When Ba$_{2}$Bi$_{2}$La$_{2}$P (space group No. 139) is calculated with r2SCAN+rVV10, the average Ba Bader charge is 1.28 e, the average La Bader charge is 1.46 e, the average Bi Bader charge is -1.82 e and the average P Bader charge is -1.84 e.